According to r2SCAN, LaHfSbO₆ (space group P3̄1c, #163) has a La root mean square displacement (1D RMSD) at 0 K of 0.035 Å, a Hf root mean square displacement (1D RMSD) at 0 K of 0.030 Å, a Sb root mean square displacement (1D RMSD) at 0 K of 0.030 Å and an O root mean square displacement (1D RMSD) at 0 K of 0.056 Å.
According to r²SCAN+rVV10, KTlBr4 (space group Pnna) has a K root mean square displacement (1D RMSD) at 0 K of 0.071 Å, a Tl root mean square displacement (1D RMSD) at 0 K of 0.045 Å and a Br root mean square displacement (1D RMSD) at 0 K of 0.062 Å.
At the r2SCAN level, Egyptian blue (CaCuSi₄O₁₀) shows a Ca root mean square displacement (1D RMSD) at 0 K of 0.049 Å, a Cu root mean square displacement (1D RMSD) at 0 K of 0.040 Å, a Si root mean square displacement (1D RMSD) at 0 K of 0.042 Å and an O root mean square displacement (1D RMSD) at 0 K of 0.062 Å.
At the r2SCAN level, Mg₃HfZr₂N₆ (space group C2/m, #12) shows a Mg root mean square displacement (1D RMSD) at 0 K of 0.052 Å, a Hf root mean square displacement (1D RMSD) at 0 K of 0.027 Å, a Zr root mean square displacement (1D RMSD) at 0 K of 0.032 Å and a N root mean square displacement (1D RMSD) at 0 K of 0.051 Å.
At the r2SCAN level, PbCl2-type barium fluoride shows a Ba root mean square displacement (1D RMSD) at 0 K of 0.038 Å and a F root mean square displacement (1D RMSD) at 0 K of 0.070 Å.
According to r2SCAN, B2SO6 (space group Ibam) has a B root mean square displacement (1D RMSD) at 0 K of 0.055 Å, a S root mean square displacement (1D RMSD) at 0 K of 0.039 Å and an O root mean square displacement (1D RMSD) at 0 K of 0.055 Å.
According to r²SCAN+rVV10, ordered Rb₀.₅Na₀.₅NH₂ (space group Pnma, #62) has a Rb root mean square displacement (1D RMSD) at 0 K of 0.056 Å, a Na root mean square displacement (1D RMSD) at 0 K of 0.069 Å, a N root mean square displacement (1D RMSD) at 0 K of 0.082 Å and a H root mean square displacement (1D RMSD) at 0 K of 0.163 Å.
At the r2SCAN level, Ti₁₀Ga₆N (space group P3̄1m, #162) shows a Ti root mean square displacement (1D RMSD) at 0 K of 0.043 Å, a Ga root mean square displacement (1D RMSD) at 0 K of 0.041 Å and a N root mean square displacement (1D RMSD) at 0 K of 0.055 Å.
At the r2SCAN level, Nb5Ge3 (space group I4/mcm) shows a Nb root mean square displacement (1D RMSD) at 0 K of 0.033 Å and a Ge root mean square displacement (1D RMSD) at 0 K of 0.035 Å.
At the r2SCAN level, ferruccite (NaBF4) (space group Cmcm) shows a Na root mean square displacement (1D RMSD) at 0 K of 0.071 Å, a B root mean square displacement (1D RMSD) at 0 K of 0.060 Å and a F root mean square displacement (1D RMSD) at 0 K of 0.074 Å.
At the r²SCAN+U level, Li₅CrCl₈ (space group Cmmm, #65) shows a Li root mean square displacement (1D RMSD) at 0 K of 0.105 Å, a Cr root mean square displacement (1D RMSD) at 0 K of 0.045 Å and a Cl root mean square displacement (1D RMSD) at 0 K of 0.059 Å.
According to r2SCAN, Y₂Ru₂O₇ (yttrium ruthenate) (space group Fd3̄m, #227) has an Y root mean square displacement (1D RMSD) at 0 K of 0.037 Å, a Ru root mean square displacement (1D RMSD) at 0 K of 0.029 Å and an O root mean square displacement (1D RMSD) at 0 K of 0.053 Å.
At the r²SCAN+rVV10 level, AgInTeSe (space group Cc, #9) shows an Ag root mean square displacement (1D RMSD) at 0 K of 0.056 Å, an In root mean square displacement (1D RMSD) at 0 K of 0.045 Å, a Te root mean square displacement (1D RMSD) at 0 K of 0.044 Å and a Se root mean square displacement (1D RMSD) at 0 K of 0.048 Å.
According to r2SCAN, double perovskite Gd₂MgIrO₆ has a Gd root mean square displacement (1D RMSD) at 0 K of 0.032 Å, a Mg root mean square displacement (1D RMSD) at 0 K of 0.047 Å, an Ir root mean square displacement (1D RMSD) at 0 K of 0.025 Å and an O root mean square displacement (1D RMSD) at 0 K of 0.055 Å.
At the r2SCAN level, Nd₂SiO₄Se (space group Pbcm, #57) shows a Nd root mean square displacement (1D RMSD) at 0 K of 0.033 Å, a Si root mean square displacement (1D RMSD) at 0 K of 0.040 Å, an O root mean square displacement (1D RMSD) at 0 K of 0.054 Å and a Se root mean square displacement (1D RMSD) at 0 K of 0.044 Å.
According to r2SCAN, LaGaOS2 (space group Pca21) has a La root mean square displacement (1D RMSD) at 0 K of 0.034 Å, a Ga root mean square displacement (1D RMSD) at 0 K of 0.043 Å, an O root mean square displacement (1D RMSD) at 0 K of 0.057 Å and a S root mean square displacement (1D RMSD) at 0 K of 0.053 Å.